Computed values

* InGaZnO4 (indium gallium zinc oxide) (P2/m), S-for-O substitution, row-ordered Ga/Zn, charge state 0, Cs symmetry: r2SCAN (remark: the structure may be metastable in r2SCAN) sulfur–gallium bond distance in the defect center 2.223 Å, total spin moment m_spin 0 Bohr magnetons